Formula & Space group & System & experiment & Method & Remark & Vacuum work function [eV] \\
\hline
Ta3Nb4Rh(110) & P4/mmm, tetragonal & 4.6 Å film & - & HSE06 & - & 4.40 \\
Pd4Au3Sn(100) & I4/mmm, tetragonal & 4.2 Å film & - & HSE06 & - & 4.82 \\
MnFeGa(110) & I4mm, tetragonal & 9.2 Å film & - & HSE06 & doubtful: the result may owe much to the strain of another method's geometry & 4.45 \\
Ca2Cu2Ga & - & (100)-oriented film, about 8 Å thick & - & HSE06 & - & 3.17 \\
Sr2CuGe2(001) & C2/m, monoclinic & 9.9 Å film & - & r2SCAN & - & 2.84 \\
La2Au4Ag3 & - & (001)-oriented film, about 7 Å thick (on the ordered crystal's own axes), with Cu for the outermost Au & - & r2SCAN & - & 3.33 \\
LaVN2 & P3121 & (10-10) surface, 16.0 Å film & - & PBEsol & - & 3.26 \\
Hf4CN3(10-10) & P-3m1, trigonal & 10.9 Å film & - & r2SCAN & - & 3.54 \\
TaCoNi2(100) & I-4m2, tetragonal & 5.4 Å film & - & HSE06 & - & 4.34 \\
BiSbSeTe2 & - & neutral antimony-site vacancy (V_Sb) (site 3 of 3) in a sheet, 30-atom cell & - & r2SCAN & doubtful: the cell, or its vacuum, may be too small for this result & 5.35 \\
Sc2Ir3Zn(10-10) & P-3m1, trigonal & 11.5 Å film & - & optB86b-vdW & - & 4.01 \\
orthorhombic CrB(100) & - & 5.8 Å film & CrB (Cmcm): work function = 3.03 eV (298 K) & PBEsol & - & 4.67 \\
Y3AuZn2(110) & P4/mmm, tetragonal & 5.0 Å film & - & r2SCAN & - & 3.40 \\
CaAuCuGe2(100) & I-4m2, tetragonal & 4.2 Å film & - & HSE06 & - & 3.69 \\
LaNiCuSi2(100) & I-4m2, tetragonal & 6.1 Å film & - & PBEsol & - & 3.90 \\
VIr3(0001) & P6_3/mmc, hexagonal & 4.3 Å film & - & r²SCAN+SOC & - & 5.07 \\